Computed values

Q: What does DFT-r2SCAN give for Mo4Cr (I4/m) (remark: 53% if the elements aren't told apart)?
A: The proportion of the equilibrium particle surface occupied by the dominant facet type is 35 %.

Q: What does DFT-r2SCAN give for Co4Ir3 (Immm) (remark: 65% if the elements aren't told apart)?
A: The proportion of the equilibrium particle surface occupied by the dominant facet type is 38 %.

Q: What does r²SCAN+rVV10 give for Sc6SbSe5 (C2/m) (remark: 100% if the elements aren't told apart)?
A: The proportion of the equilibrium particle surface occupied by the dominant facet type is 65 %.

Q: What does r²SCAN+rVV10 give for Ru2Ir (Cmcm) (remark: 50% if the elements aren't told apart)?
A: The proportion of the equilibrium particle surface occupied by the dominant facet type is 35 %.

Q: What does DFT-r2SCAN give for Ta5Mo2 (C2/m) (remark: 64% if the elements aren't told apart)?
A: The proportion of the equilibrium particle surface occupied by the dominant facet type is 23.6 %.

Task: estimate the DFT-r2SCAN result for VFe6Ge (R-3m) (remark: 39% if the elements aren't told apart).
Answer: proportion of the equilibrium particle surface occupied by the dominant facet type 29.1 %

Task: estimate the r²SCAN+rVV10 result for Li6ZnPb (R-3m) (remark: 47% if the elements aren't told apart).
Answer: proportion of the equilibrium particle surface occupied by the dominant facet type 38 %

Q: What does DFT-r2SCAN give for TiRu7O16 (Immm) (remark: 58% if the elements aren't told apart)?
A: The proportion of the equilibrium particle surface occupied by the dominant facet type is 41 %.

Task: estimate the DFT-r2SCAN result for Ni6O7 (P-1) (face: (-1 2 1)).
Answer: proportion of the equilibrium particle surface occupied by the dominant facet type 36 %, flatness of the Wulff construction 1.11 and Wadell sphericity of the Wulff polyhedron 0.82

Q: What does DFT-PBEsol give for Mn3CoSi4 (R3) (remark: 39% if the elements aren't told apart)?
A: The proportion of the equilibrium particle surface occupied by the dominant facet type is 25 %.

Q: What does r²SCAN+rVV10 give for Mg2Cu3Zn (P-3m1) (remark: 78% if the elements aren't told apart)?
A: The proportion of the equilibrium particle surface occupied by the dominant facet type is 43 %.

Q: What does r²SCAN+rVV10 give for ZnBe2S3 (Cc)?
A: The proportion of the equilibrium particle surface occupied by the dominant facet type is 33 % and the Wadell sphericity of the Wulff polyhedron is 0.90.

Q: What does DFT-r2SCAN give for Hf5MnZn4 (P4/mmm) (remark: 59% if the elements aren't told apart)?
A: The proportion of the equilibrium particle surface occupied by the dominant facet type is 38 %.

Q: What does DFT-r2SCAN give for Fe3CoGa (R-3m) (remark: 52% if the elements aren't told apart)?
A: The proportion of the equilibrium particle surface occupied by the dominant facet type is 29 %.

Task: estimate the DFT-r2SCAN result for Ta3Tc (P4/mmm) (remark: 54% if the elements aren't told apart).
Answer: proportion of the equilibrium particle surface occupied by the dominant facet type 39 %

Task: estimate the r²SCAN+rVV10 result for Sc5AsSe4 (I4/m) (remark: 95% if the elements aren't told apart).
Answer: proportion of the equilibrium particle surface occupied by the dominant facet type 61 %